AgSb2AlTe5 (P3m1), Zn substituting for Al, 1 in 4
functional: rev-vdW-DF2
average DOS within approximately ±0.4 eV of the Fermi level: 0.290 states/eV per atom

TaNbCN (R3m, No. 160), antimony-for-niobium substitution, sublattice concentration 1/7
functional: LAK
average DOS within approximately ±0.4 eV of the Fermi level: 0.279 states/eV per atom

rock-salt HfN (Fm-3m), neutral N vacancy, 32-atom cell
functional: rev-vdW-DF2
average DOS within approximately ±0.4 eV of the Fermi level: 0.314 states/eV per atom

CaCu5 (P6/mmm)
functional: PBE
average DOS within approximately ±0.4 eV of the Fermi level: 0.406 states/eV per atom

NiAl4 (C2/m), neutral Al-on-Ni antisite, 30-atom cell
functional: PBEsol
average DOS within approximately ±0.4 eV of the Fermi level: 0.394 states/eV per atom

NbMoAs2 (P-3m1), neutral As vacancy (site 2 of 2), 32-atom cell
functional: TPSS
average DOS within approximately ±0.4 eV of the Fermi level: 0.557 states/eV per atom

PdAu2Ag (P2/m)
functional: revPBE
average DOS within approximately ±0.4 eV of the Fermi level: 0.320 states/eV per atom

cubic cobalt hexafluorozirconate, tantalum-for-zirconium substitution, sublattice concentration 1/4
functional: optB88-vdW
average DOS within approximately ±0.4 eV of the Fermi level: 0.480 states/eV per atom
degree of spin polarisation around E_F: -99.99 %
net magnetic moment of the simulation cell (spin only): 11 μB
maximum local spin moment: 2.595 μB

CoNiAs₂ (Pmma, No. 51)
functional: PBE
average DOS within approximately ±0.4 eV of the Fermi level: 0.676 states/eV per atom

KBi2 (Fd-3m), neutral K vacancy, 24-atom cell
functional: revPBE
remark: doubtful: the k-mesh, or the interpolation on it, may be too coarse
average DOS within approximately ±0.4 eV of the Fermi level: 0.314 states/eV per atom

Cr₂WMoN₄ (P3m1, No. 156), titanium-for-molybdenum substitution, sublattice concentration 1/4
functional: PBEsol
average DOS within approximately ±0.4 eV of the Fermi level: 0.578 states/eV per atom

HfTiC₂ (R3̄m, No. 166), boron-for-carbon substitution, sublattice concentration 1/14
functional: AM05
average DOS within approximately ±0.4 eV of the Fermi level: 0.181 states/eV per atom

KRbWCl6 (F-43m), Bi substituting for W, 1 in 4
functional: AM05
average DOS within approximately ±0.4 eV of the Fermi level: 0.650 states/eV per atom

Nb₂CO (R3̄m, No. 166)
functional: r2SCAN
average DOS within approximately ±0.4 eV of the Fermi level: 0.305 states/eV per atom

V₃CN₂ (P3̄m1, No. 164), neutral vanadium vacancy defect (next to 6 N), calculated in a cell of 24 atoms
functional: rSCAN
average DOS within approximately ±0.4 eV of the Fermi level: 0.635 states/eV per atom

PtPd₂NiSi₄ (Pm, No. 6), neutral palladium-on-platinum antisite (site 1 of 2), calculated in a cell of 32 atoms
functional: vdW-DF2
average DOS within approximately ±0.4 eV of the Fermi level: 0.277 states/eV per atom

rock-salt InN (Fm-3m), Sb substituting for In, 1 in 16
functional: optB88-vdW
average DOS within approximately ±0.4 eV of the Fermi level: 0.072 states/eV per atom

ZrTi₃N₄ (Pm3̄m, No. 221), hafnium-for-zirconium substitution, sublattice concentration 1/4
functional: LDA
average DOS within approximately ±0.4 eV of the Fermi level: 0.426 states/eV per atom

Ta₂W₂GeSi₇ (Cm, No. 8), arsenic-for-germanium substitution, sublattice concentration 1/4
functional: PBE
average DOS within approximately ±0.4 eV of the Fermi level: 0.233 states/eV per atom

LaY (P6̄m2, No. 187)
functional: TPSS
average DOS within approximately ±0.4 eV of the Fermi level: 1.640 states/eV per atom

Chevrel-phase BaMo₆S₈, bismuth-for-molybdenum substitution, with 16.7% bismuth
functional: LDA
average DOS within approximately ±0.4 eV of the Fermi level: 0.419 states/eV per atom

Ga2NP (P3m1)
functional: PBE+D3(BJ)
average DOS within approximately ±0.4 eV of the Fermi level: 0.068 states/eV per atom

Cu₃Al₅ (Pm, No. 6), silver-for-copper substitution (next to 9 Al and 3 Cu), with 16.7% silver
functional: PBE
average DOS within approximately ±0.4 eV of the Fermi level: 0.332 states/eV per atom

NbW₃S₅Se₃ (Cm, No. 8), neutral sulfur-on-selenium antisite (next to 3 W), calculated in a cell of 24 atoms
functional: GFN1-xTB (tight binding)
average DOS within approximately ±0.4 eV of the Fermi level: 0.298 states/eV per atom